Calculated properties

| Crystal | System | Theory | Remark | ΔE of ligand uptake [eV] |
|---|---|---|---|---|
| surface-fluorinated monoclinic HfO₂(1̄11) (F coverage: 18.3 atoms/nm²) | reaction Hf* + pyridine(g) → Hf(py)* (py = pyridine) at a top Hf atom (originally bonded to 6 F; already out on the surface, 6.3 Å from its lattice site), restructured surface, 1.31 nm² supercell | ωB97M-V//r2SCAN+rVV10 | not checked against measurements; the surface has many rebuilt forms, and lower ones may exist; the surface is metastable, as it has a lower form | -1.80 |